Simulation summary

According to LDA, ordered InSbSe0.25S0.25Te2.5 (P1, triclinic) (remark: doubtful: it includes the strain energy of another functional's geometry) has an energy of mixing from In2Sb2SeTe5 and In2Sb2STe5 in the Cm structure of 0.140 meV/atom.